1. CH3CH on Ir(211): rev-vdW-DF2 smallest bond length between C of the adsorbate and Ir of the surface 2.07 Å, intramolecular C–H bond length of the adsorbed species 1.10 Å, r(C–C) within the adsorbate 1.51 Å